{"formula": "AlBNP", "sg": "P3m1", "case": "at 4 GPa", "xc": "DFT (PBEsol)", "remark": "without LO-TO splitting", "highest optical phonon frequency at Γ [1/cm]": 877}
{"formula": "AlInScN3", "sg": "#156", "case": "in the ScInGaN3 lattice", "xc": "DFT (PBEsol)", "computed lowest direct band-gap energy E_dir [eV]": 2.241}
{"formula": "AuLi3", "sg": "#225", "case": "+3% axial strain in the [001] direction", "xc": "SCAN", "N(E) within ~0.2 eV of E_F [states/eV per atom]": 0.292, "average Fermi velocity [10⁵ m/s]": 7.902, "E_strain [meV atom⁻¹]": 0.396, "tension-positive uniaxial stress [GPa]": 0.143}
{"formula": "NaNbS2", "sg": "P63/mmc", "xc": "DFT (PBEsol)", "computed lowest direct band-gap energy E_dir [eV]": 1.394}
{"formula": "AlBAs2", "sg": "#115", "xc": "DFT (PBEsol)", "crystallographic density D_x [g cm⁻³]": 4.318, "average nearest-neighbour interatomic distance [Å]": 2.216, "lattice parameter along the a axis [Å]": 3.646, "unit-cell edge length c [Å]": 5.428}
{"formula": "ZnKSb", "sg": "#187", "case": "ε_biax = +4.5% in the (0001) plane", "xc": "DFT (PBEsol)", "strain along the (0001) plane normal [%]": -1.268}
{"formula": "D022 tantalum trialuminide", "xc": "DFT-LDA", "N(E) within ~0.2 eV of E_F [states/eV per atom]": 0.147}
{"formula": "ordered In0.5Al0.5N", "sg": "#156", "xc": "DFT (PBEsol)", "lattice parameter along the a axis [Å]": 3.315, "unit-cell edge length c [Å]": 10.85, "crystallographic density D_x [g cm⁻³]": 5.460, "average nearest-neighbour interatomic distance [Å]": 1.972}
{"formula": "RuNbN", "sg": "P4/nmm", "xc": "DFT (PBEsol)", "ρ_0λ along c [10⁻¹⁶ Ω m²]": 23.96}
{"formula": "cubic barium difluoride", "sg": "#225", "case": "ε_biax = -3% in the (111) plane", "xc": "RPBE", "E_strain [meV atom⁻¹]": 10.65, "average in-plane stress (tensile positive) [GPa]": -2.853}
{"formula": "InLiSi", "sg": "#216", "xc": "DFT (PBEsol)", "crystallographic density D_x [g cm⁻³]": 4.183, "average nearest-neighbour interatomic distance [Å]": 2.683, "lattice parameter along the a axis [Å]": 6.197, "mean distance d_avg of the 8 nearest atoms from the Si site [Å]": 2.683}
{"formula": "TiMoC2", "sg": "#166", "xc": "SCAN", "N(E) within ~0.2 eV of E_F [states/eV per atom]": 0.316, "average Fermi velocity [10⁵ m/s]": 5.471}
{"formula": "CsI", "sg": "Fm-3m", "lab value": "CsI (CsCl type, Pm-3m): longitudinal speed of sound 2.225 km/s (286 K, Hill average from single-crystal constants, ultrasonic pulse), transverse speed of sound 1.276 km/s (286 K, Hill average from single-crystal constants, ultrasonic pulse); CsI (Pm-3m): Debye temperature 102 K (from measurements near half the Debye temperature); CsI (cubic, Pm-3m): Poisson's ratio 0.27 (polycrystal, 293 K)", "xc": "DFT-LDA", "Poisson's ratio (Hill)": 0.328, "aggregate compressional wave velocity V_P [km s⁻¹]": 2.208, "isotropic aggregate V_S [km s⁻¹]": 1.116, "Debye temperature from elastic constants [K]": 99.76}
{"formula": "ordered Ga0.5In0.5P", "sg": "#156", "xc": "PBEsol+D3(BJ)", "heat of formation [eV per atom]": -0.22}
{"formula": "Co4ScHfSi4", "sg": "#65", "xc": "SCAN", "N(E) within ~0.4 eV of E_F [states/eV per atom]": 0.439}
{"formula": "BiNiSe", "sg": "#198", "xc": "AM05", "volume [Å³/atom]": 19.8}